Compound & Case & Method & Remark & Result \\
\hline
gaseous Co(OC6H5)(CO)2 & - & ωB97X-D3(BJ) & a ground state's spin is unsure & dipole moment 3.71 D \\
gaseous Al(N(CH3)2)F2 & - & ωB97X-D3(BJ) & - & dipole moment 2.44 D \\
gaseous NbCl5(PMe3) & - & PBE0-D3(BJ) & - & dipole moment 5.91 D; HOMO energy -7.84 eV; calculated HOMO-LUMO gap 4.21 eV; zero-point energy 319.4 kJ/mol; standard entropy at 298 K 551 J/(mol K); harmonic wavenumber of the strongest infrared band 376 cm-1 \\
gaseous Al(NHtBu)3 & - & PBE0-D3(BJ) & - & dipole moment 0.02 D; HOMO energy -6.10 eV; calculated HOMO-LUMO gap 5.71 eV; zero-point energy 1092.3 kJ/mol; standard entropy at 298 K 623 J/(mol K); harmonic wavenumber of the strongest infrared band 1273 cm-1 \\
gaseous Ga(C9H22N3Si)(Me)2 (C9H22N3Si has SMILES [CH2-][Si](C)(C)C1N(C)CN(C)CN1C) & from the crystal with space group P21/c, 4 formula units per primitive cell & rev-vdW-DF2 & - & dipole moment 3.45 D; mean Ga-C bond length 2.001 Å; mean Ga-N bond length 2.195 Å \\
titanium–lutetium neutral-atom pair in isolation & lowest electronic state found, positive when Lu carries the partial positive charge & scalar-relativistic r2SCAN & - & dipole moment (1.3 Å apart) -0.63 D; dipole moment (1.4 Å apart) -0.56 D; dipole moment (1.5 Å apart) -0.76 D; dipole moment (1.6 Å apart) -0.58 D; dipole moment (1.8 Å apart) -1.37 D; dipole moment (2 Å apart) -1.46 D \\
helium–tantalum neutral-atom pair in isolation & lowest electronic state found, positive when Ta carries the partial positive charge & scalar-relativistic r2SCAN & - & dipole moment (2.4 Å apart) -1.05 D; dipole moment (2.6 Å apart) -0.83 D; dipole moment (2.8 Å apart) -0.64 D; dipole moment (3 Å apart) -0.48 D; dipole moment (3.25 Å apart) -0.33 D \\
gaseous YCp3(py) & py: pyridine & PBE0-D3(BJ) & - & dipole moment 5.79 D; HOMO energy -5.22 eV; calculated HOMO-LUMO gap 3.36 eV; zero-point energy 901.0 kJ/mol; standard entropy at 298 K 607 J/(mol K); harmonic wavenumber of the strongest infrared band 795 cm-1 \\
selenium–cadmium neutral-atom pair in isolation & lowest electronic state found, positive when Cd carries the partial positive charge & scalar-relativistic r2SCAN & - & dipole moment (1.3 Å apart) 1.62 D; dipole moment (1.4 Å apart) 2.12 D; dipole moment (1.5 Å apart) 2.60 D; dipole moment (1.6 Å apart) 3.07 D; dipole moment (1.8 Å apart) 3.93 D; dipole moment (2 Å apart) 4.67 D \\
gaseous NbCl5(NH3) & name: amminepentachloroniobium & ωB97M-V without VV10//ωB97X-D3(BJ) & - & dipole moment 3.89 D \\
gaseous MoH(cyclo[CH2CHCHCHCHCHCH])(NHSi(NH2)3)(CO)2 & - & ωB97X-D3(BJ) & - & dipole moment 3.03 D \\
gaseous V(CF3)Cl3 & - & PBE0-D3(BJ) & - & dipole moment 1.45 D; HOMO energy -8.32 eV; calculated HOMO-LUMO gap 3.57 eV; zero-point energy 46.4 kJ/mol; standard entropy at 298 K 433 J/(mol K); harmonic wavenumber of the strongest infrared band 1146 cm-1 \\
gaseous [Al(NHtBu)3]2 & - & PBE0-D3(BJ) & - & dipole moment 0.00 D; HOMO energy -5.80 eV; calculated HOMO-LUMO gap 5.45 eV; zero-point energy 2192.1 kJ/mol; standard entropy at 298 K 1003 J/(mol K); harmonic wavenumber of the strongest infrared band 1267 cm-1 \\
gaseous ZnMe(iPr) & name: isopropyl(methyl)zinc & ωB97M-V without VV10//ωB97X-D3(BJ) & - & dipole moment 0.17 D \\
gaseous SiCl3CH2CH3 & - & ωB97X-D3(BJ) & - & dipole moment 2.16 D \\
gaseous Hf(MeCp)Br3 & - & PBE0-D3(BJ) & - & dipole moment 4.37 D; HOMO energy -7.55 eV; calculated HOMO-LUMO gap 5.72 eV; zero-point energy 301.7 kJ/mol; standard entropy at 298 K 492 J/(mol K); harmonic wavenumber of the strongest infrared band 841 cm-1 \\
gaseous Cu(acac)(N2) & name: (acetylacetonato)(dinitrogen)copper & ωB97M-V without VV10//ωB97X-D3(BJ) & - & dipole moment 0.28 D \\
gaseous C8H12Si (SMILES C=C[Si](C=C)(C=C)C=C) & from the crystal with space group Pbca, 8 formula units per primitive cell & rev-vdW-DF2 & - & dipole moment 0.24 D; lowest harmonic wavenumber 54 cm-1; mean Si-C bond length 1.873 Å \\
gaseous Sc(SiMe3)Cl2 & name: dichloro(trimethylsilyl)scandium & ωB97M-V without VV10//ωB97X-D3(BJ) & - & dipole moment 1.12 D \\
an isolated pair of neutral H and W atoms & lowest electronic state found, positive if the W end is positive & scalar-relativistic r2SCAN & - & dipole moment (0.7 Å apart) 0.29 D; dipole moment (0.8 Å apart) 0.52 D; dipole moment (0.9 Å apart) 0.72 D; dipole moment (1 Å apart) 0.90 D; dipole moment (1.1 Å apart) 1.05 D; dipole moment (1.2 Å apart) 1.18 D \\
calcium–rubidium neutral-atom pair in isolation & lowest electronic state found, positive when Rb carries the partial positive charge & scalar-relativistic r2SCAN & - & dipole moment (3.25 Å apart) 5.54 D; dipole moment (3.5 Å apart) 2.59 D; dipole moment (3.75 Å apart) 2.92 D \\
neon–indium neutral-atom pair in isolation & lowest electronic state found, positive when In carries the partial positive charge & scalar-relativistic r2SCAN & - & dipole moment (0.5 Å apart) -0.95 D; dipole moment (0.6 Å apart) -0.70 D; dipole moment (0.7 Å apart) -0.81 D; dipole moment (0.8 Å apart) -1.06 D; dipole moment (0.9 Å apart) -4.44 D; dipole moment (1 Å apart) -3.51 D \\
gaseous GaF3(py) & name: trifluoro(pyridine)gallium & ωB97M-V without VV10//ωB97X-D3(BJ) & - & dipole moment 9.09 D \\
gaseous In(iPr-guan)(NMe2)2 & from the crystal with space group P21/c, 4 formula units per primitive cell, hypothetical packing copied from the Ga analogue & rev-vdW-DF2 & - & dipole moment 4.98 D; mean In-N bond length 2.146 Å \\
gaseous MgNb2(C2H6O)2(OEt)12 (C2H6O has SMILES CCO) & from the crystal with space group P-1, 1 formula unit per primitive cell, an ordered model of a disordered crystal & rev-vdW-DF2 & - & dipole moment 0.13 D; mean Nb-O bond length 1.993 Å; mean Mg-O bond length 2.087 Å; mean bridged Mg-Nb distance 3.294 Å \\
gaseous RhH(acac)(cod)Cl & acac: acetylacetonate, cod: 1,5-cyclooctadiene & ωB97X-D3(BJ) & a species has a lower, rearranged form & dipole moment 5.66 D \\
gaseous GeMe3(NC4H8) & name: trimethyl(pyrrolidino)germane & ωB97M-V without VV10//ωB97X-D3(BJ) & - & dipole moment 0.53 D \\
gaseous Al(N(CH3)2)2(CH3) & - & ωB97X-D3(BJ) & - & dipole moment 0.17 D \\
helium–indium neutral-atom pair in isolation & lowest electronic state found, positive when In carries the partial positive charge & scalar-relativistic r2SCAN & - & dipole moment (0.7 Å apart) -2.49 D; dipole moment (0.8 Å apart) -3.13 D; dipole moment (0.9 Å apart) -3.33 D; dipole moment (1 Å apart) -3.23 D; dipole moment (1.1 Å apart) -3.03 D; dipole moment (1.2 Å apart) -2.80 D \\
silicon–zirconium neutral-atom pair in isolation & lowest electronic state found, positive when Zr carries the partial positive charge & scalar-relativistic r2SCAN & - & dipole moment (1.8 Å apart) 2.14 D; dipole moment (2 Å apart) 3.12 D; dipole moment (2.2 Å apart) 3.23 D \\
gaseous WO(NH2) & name: amidooxotungsten & ωB97M-V without VV10//ωB97X-D3(BJ) & - & dipole moment 3.93 D \\
gaseous ScCp2Et & - & PBE0-D3(BJ) & - & dipole moment 0.75 D; HOMO energy -5.87 eV; calculated HOMO-LUMO gap 4.79 eV; zero-point energy 609.7 kJ/mol; standard entropy at 298 K 471 J/(mol K); harmonic wavenumber of the strongest infrared band 803 cm-1 \\